Formula & Symmetry & System & Method & Remark & Result \\
\hline
Pb4SnSSe4 & R3m & - & PET-MAD-S 1.6 (machine-learned potential) & - & ΔE$_{f}$ -0.63 eV atom⁻¹ \\
hexagonal NpBr$_{3}$ (neptunium tribromide) & No. 176 & (0001) facet, 8.7 Å thick film & GGA-PBEsol & - & surface energy per unit area 0.21 J/m2 \\
tetragonal MgGa$_{2}$GeN$_{4}$ & No. 121 & (100) facet, 9.2 Å thick film & r²SCAN & - & conduction band minimum below the vacuum level 5.76 eV \\
BaSr4Nb4O15 & P3m1 & - & N12 & doubtful: it includes the strain energy of another functional's geometry & ΔE$_{f}$ -2.89 eV atom⁻¹ \\